According to revPBE, K2TaNbO6 [P4/mmm] has a ΔE_f of -2.51 eV/atom.
According to optB88-vdW, ZrTiSi2 [Pmc21] (remark: doubtful: it includes the strain energy of another functional's geometry) has a ΔE_f of -0.74 eV/atom.
According to LDA, Tl4In4ICl3Br4 [I4mm] has a ΔE_f of -0.93 eV/atom.
When Ga2O3 (β, monoclinic, C2/m) is measured, the formation enthalpy is -1089.1 kJ/mol. At the PBEsol level, α-Ga2O3 shows a ΔE_f of -1.96 eV/atom.